Computed values

amorphous oxide of Ga and Zn in the atomic ratio 2:1, O atom (neighbours Ga at 1.85 Å (which has 4 O), Ga at 1.87 Å (4 O), Ga at 1.92 Å (4 O); 3.99 Å from the defect) at an O vacancy (charge +2; the missing O was bonded to 2 Ga and 1 Zn; nearest metals Ga at 2.1 Å, Zn at 2.1 Å, Ga at 2.5 Å, Zn at 2.8 Å and Ga at 3.1 Å)
functional: LAK on r²SCAN geometries
remark: such values missed their lab check; a learned potential made the glass; includes a lasting rearrangement of the glass
quadrupole coupling C_Q of ¹⁷O: 5.24 MHz
field-gradient asymmetry η: 0.33

amorphous oxide of Ga and Zn in the atomic ratio 1:1, O atom (bonded to 1 Ga and 2 Zn; 2.78 Å from the defect) at an O vacancy holding two H (charge +2; as one H on metal and a hydroxyl; the missing O was bonded to 1 Ga and 2 Zn; nearest metals Ga at 1.7 Å, Zn at 2.1 Å, Zn at 2.1 Å, Zn at 2.9 Å and Zn at 3.8 Å)
functional: r2SCAN
remark: such values missed their lab check; a learned potential made the glass
quadrupole coupling C_Q of ¹⁷O: 5.31 MHz
field-gradient asymmetry η: 0.38

amorphous Ga-Zn oxide (Ga:Zn = 1:2), O atom (bonded to 1 Ga and 2 Zn; 3.30 Å from the defect) at an O vacancy (charge 0; the missing O was bonded to 1 Ga and 3 Zn; nearest metals Zn at 1.6 Å, Zn at 1.7 Å, Ga at 1.8 Å, Zn at 2.3 Å and Zn at 3.5 Å)
functional: LAK on r²SCAN geometries
remark: such values missed their lab check; a learned potential made the glass
quadrupole coupling C_Q of ¹⁷O: 5.15 MHz

amorphous In-Ga-Zn oxide (In:Ga:Zn = 1:2:1), O atom (bonded to 1 In, 1 Ga and 1 Zn at 1.86 to 2.14 Å), defect-free, quenched sample 5
functional: r2SCAN
remark: such values missed their lab check; a learned potential made the glass
quadrupole coupling C_Q of ¹⁷O: 2.70 MHz
field-gradient asymmetry η: 0.89